First-principles data

crystal & system & theory & remark & ⟨d⟩ of the stretching bonds [Å] \\
\hline
amorphous SiO$_{2}$ with 4.1 OH/nm² & band of the antisymmetric Si-C stretch of CH3 bonded to Si (mixed with the skeletal bend at Si bonded to two C, Cl and O; rock of CH3 bonded to Si; one mode per cell) at the reacting site after the step O-H* + SiMe3Cl → O-SiMe2Cl* + CH4, in-plane cell area of 1.5 nm² & PBEsol & one small patch, and a learned potential made the glass; the product may have lower forms & 1.848 \\